Simulation summary

| compound | space group | functional | remark | result |
|---|---|---|---|---|
| Au8PtNi | P4/m, No. 83 | HSE | doubtful: the average over energy may be far from the value at the Fermi level itself, and can even change the other way | average DOS within approximately ±0.4 eV of the Fermi level 0.350 states/eV per atom |
| InGa3NAs3 | Amm2, No. 38 | GFN1-xTB (tight binding) | without LO-TO splitting | highest phonon wavenumber at q = 0 (without LO–TO splitting) 297 cm⁻¹ |